| formula | symmetry | system | functional | remark | step-step repulsion strength A (energy per length A/w² at step spacing w) [meV Å] |
|---|---|---|---|---|---|
| Mo | Im$\bar{3}$m | [001] step on the (110) surface, unreconstructed, monatomic height | RPBE on rescaled PBEsol geometries | not checked against measurements; not resolved from the numerical error | -248 |